Calculated properties

r2SCAN+rVV10 gives WXeBr6 in C2/c (no spin) a volume of 32.9 Å³/atom.
DFT-r2SCAN gives VMnLa2O6 in P21/c, No. 14 a ΔHf of -3.13 eV/atom.
DFT-r2SCAN gives MoZrGe in Pnma, No. 62 a volume of 17.5 Å³/atom.
HSE06 with spin-orbit coupling predicts that BiMgK in P4/nmm, No. 129 has an offset of the lowest direct bandgap above the fundamental bandgap (HSE06 hybrid functional with spin–orbit interaction) of 0.00 eV and a decrease in the HSE06 bandgap on including SOC of 0.61 eV.